First-principles data

Nb monomer on bare ZrN(100), adsorption only, no surface reaction; GGA-PBEsol (remark: the same calculation in r2SCAN+rVV10 missed its lab check; the program warned about an electronic state); energy required to remove the adatom from the surface to vacuum as a free atom: 4.56 eV
adsorbed Nb monomer on the p(2×2) buckled-dimer phase of clean Si(100), adsorption only, no surface reaction; HSE06+D3(BJ)//r²SCAN+rVV10 (remark: the same calculation in r2SCAN+rVV10 missed its lab check; the intact adatom is only metastable); energy required to remove the adatom from the surface to vacuum as a free atom: 5.53 eV
a single Re adatom on bare MgO(100), unreacted with the surface; GGA-PBEsol (remark: the same calculation in r2SCAN+rVV10 missed its lab check); energy required to remove the adatom from the surface to vacuum as a free atom: 1.24 eV
single Ti adatom on α-cristobalite SiO2(101) with 2.4 OSiMe3 and 2.4 OH per nm², adsorption only, no surface reaction; HSE06+D3(BJ)//r²SCAN+rVV10 (remark: the same calculation in r2SCAN+rVV10 missed its lab check; may include a change of the surface itself; an atom lies within the surface); energy required to remove the adatom from the surface to vacuum as a free atom: 0.59 eV
individual Mn atom on the (0001) surface of Ti, adsorption only, no surface reaction; GGA-PBEsol (remark: the same calculation in r2SCAN+rVV10 missed its lab check; includes a change of the slab's own moment; the program warned about an electronic state; the slab's magnetism may be an artefact); energy required to remove the adatom from the surface to vacuum as a free atom: 3.69 eV
individual tin atom adsorbed on TiN(111) with a full fluorine adlayer continuing the nitrogen sublattice, adsorption only, no surface reaction; r²SCAN+rVV10 (remark: this method missed its lab check; rests on an intact structure that is metastable against reacting with the surface; an idealized termination); energy required to remove the adatom from the surface to vacuum as a free atom: 0.39 eV
single Nb atom adsorbed on the pristine β-Si₃N₄(0001) surface, adsorption only, no surface reaction; rev-vdW-DF2 (remark: the same calculation in r2SCAN+rVV10 missed its lab check; rests on an intact structure that is metastable against reacting with the surface; the program warned about an electronic state; the surface is metastable, as it has a lower form); energy required to remove the adatom from the surface to vacuum as a free atom: 7.42 eV
Ir monomer on bare InP(110), including reactions with the surface; rev-vdW-DF2 (remark: the same calculation in r2SCAN+rVV10 missed its lab check; it reacts with the surface, and a lower structure may well be missing); energy required to remove the adatom from the surface to vacuum as a free atom: 6.85 eV